DFT results

r2SCAN+rVV10 run on KEuHgBi in F-43m finished: shortest Eu–Hg bond length = 3.47 Å, shortest K–Bi bond length = 3.47 Å, shortest K–Hg bond length = 3.47 Å
r2SCAN meta-GGA run on ScPdGe in Pnma finished: shortest Pd–Ge bond length = 2.51 Å, shortest Sc–Ge bond length = 2.87 Å
r2SCAN meta-GGA run on Y₄NiGa₃ in Pmm2 finished: shortest Ni–Ga bond length = 2.50 Å, d_NN(Ga–Ga) = 2.62 Å, shortest Y–Ni bond length = 2.92 Å, shortest Y–Ga bond length = 3.01 Å
r2SCAN meta-GGA run on CaYPd₅As₂ in P4/mmm finished: shortest Pd–As bond length = 2.44 Å, shortest Ca–Pd bond length = 2.93 Å, d_NN(Pd–Pd) = 2.93 Å, shortest Y–Pd bond length = 3.21 Å
r2SCAN meta-GGA run on K₃La₃ZrO₈ in R3̄m finished: shortest Zr–O bond length = 2.15 Å, shortest La–O bond length = 2.40 Å, shortest K–O bond length = 2.83 Å
r2SCAN+rVV10 run on CaAcInBr₆ in P3̄1c finished: shortest Ca–Br bond length = 2.89 Å, shortest Ac–Br bond length = 3.04 Å, shortest In–Br bond length = 3.26 Å
r2SCAN+rVV10 run on HfSnBr₆ in P3̄1c finished: shortest Hf–Br bond length = 2.62 Å, shortest Sn–Br bond length = 2.94 Å
r2SCAN+rVV10 run on Ba₃Cd₂As₄ in C2/m finished: d_NN(As–As) = 2.48 Å, shortest Cd–As bond length = 2.74 Å, shortest Ba–As bond length = 3.28 Å
r2SCAN meta-GGA run on Tl₈HfMo₆O₂₄ in C2/m finished: shortest Mo–O bond length = 1.75 Å, shortest Hf–O bond length = 2.07 Å, shortest Tl–O bond length = 2.55 Å
r2SCAN+U run on CsCaUBr₆ in P3̄1c finished: shortest Ca–Br bond length = 2.90 Å, shortest U–Br bond length = 2.93 Å, shortest Cs–Br bond length = 3.65 Å
r2SCAN+rVV10 run on ZnTiF₆·6H₂O in R3̄ finished: shortest O–H bond length = 0.97 Å, shortest H–F bond length = 1.76 Å, shortest Ti–F bond length = 1.87 Å, shortest Zn–O bond length = 2.07 Å
r2SCAN+rVV10 run on La₂MgNiBi in P4/mmm finished: shortest Mg–Ni bond length = 2.47 Å, shortest La–Ni bond length = 2.65 Å, shortest La–Bi bond length = 3.62 Å
r2SCAN meta-GGA run on Zr4GeC2S in P-6m2 finished: shortest Zr–C bond length = 2.32 Å, shortest Zr–S bond length = 2.68 Å, shortest Zr–Ge bond length = 2.90 Å
r2SCAN meta-GGA run on La₂YSnO in P4/mmm finished: shortest Y–O bond length = 2.35 Å, shortest La–O bond length = 2.56 Å, shortest La–Sn bond length = 3.48 Å
r2SCAN meta-GGA run on Y₂CuSi₃ in Fmmm finished: shortest Cu–Si bond length = 2.25 Å, shortest Y–Si bond length = 3.06 Å
r2SCAN meta-GGA run on SrMgIn₂ in Pnma finished: shortest Mg–In bond length = 2.99 Å, d_NN(In–In) = 3.02 Å, shortest Sr–In bond length = 3.34 Å
r2SCAN+U run on 1212-type TlSr₂YCu₂O₇ finished: shortest Cu–O bond length = 1.91 Å, shortest Tl–O bond length = 2.07 Å, shortest Y–O bond length = 2.39 Å, shortest Sr–O bond length = 2.49 Å
r2SCAN meta-GGA run on Mg₅In₂Sn₄ in P2/m finished: shortest Mg–Sn bond length = 2.97 Å, d_NN(Mg–Mg) = 3.02 Å, shortest Mg–In bond length = 3.12 Å
r2SCAN meta-GGA run on Pt₂Ga in Fm3̄m finished: shortest Pt–Ga bond length = 2.52 Å
r2SCAN+rVV10 run on Cs2CuAuBr2Cl4 in I4/mmm finished: shortest Cu–Br bond length = 2.30 Å, shortest Au–Cl bond length = 2.37 Å, shortest Cs–Br bond length = 3.63 Å
r2SCAN meta-GGA run on VCoNi₆ in Amm2 finished: shortest Co–Ni bond length = 2.45 Å, d_NN(Ni–Ni) = 2.46 Å, shortest V–Ni bond length = 2.46 Å
r2SCAN meta-GGA run on Sc₃Mn₂IrGe₃ in Amm2 finished: shortest Mn–Ge bond length = 2.55 Å, shortest Ir–Ge bond length = 2.57 Å, shortest Sc–Ge bond length = 2.77 Å
r2SCAN+U+rVV10 run on Cr₂AmF₁₂ in P1̄ finished: shortest Cr–F bond length = 1.71 Å, shortest Am–F bond length = 2.15 Å
r2SCAN meta-GGA run on K₂Pd₃Tl in R3̄m finished: shortest Pd–Tl bond length = 2.80 Å, d_NN(K–K) = 3.24 Å
r2SCAN meta-GGA run on SrMgRu2Ge2 in P4mm finished: shortest Ru–Ge bond length = 2.42 Å, shortest Mg–Ru bond length = 2.81 Å, shortest Sr–Ge bond length = 3.15 Å
r2SCAN meta-GGA run on FeIr₃ in Cmmm finished: shortest Fe–Ir bond length = 2.68 Å, d_NN(Ir–Ir) = 2.68 Å
r2SCAN meta-GGA run on RhCu₅Au₆ in Immm finished: shortest Cu–Au bond length = 2.66 Å, shortest Rh–Au bond length = 2.76 Å
r2SCAN meta-GGA run on K₂PtF₆ in P3̄m1 finished: shortest Pt–F bond length = 1.95 Å, shortest K–F bond length = 2.80 Å
r2SCAN meta-GGA run on Sc4Co2Pt in R-3m finished: shortest Sc–Co bond length = 2.67 Å, shortest Sc–Pt bond length = 2.78 Å
r2SCAN meta-GGA run on Zn₄Ga₄Al in I4/mmm finished: d_NN(Zn–Zn) = 2.72 Å, d_NN(Ga–Ga) = 2.79 Å, shortest Ga–Al bond length = 2.82 Å
r2SCAN meta-GGA run on Tl₂CaCdF₆ in P4/mmm finished: shortest Cd–F bond length = 2.19 Å, shortest Ca–F bond length = 2.21 Å, shortest Tl–F bond length = 3.09 Å
r2SCAN meta-GGA run on KAuH in C2/m finished: shortest Au–H bond length = 1.68 Å, shortest K–H bond length = 2.68 Å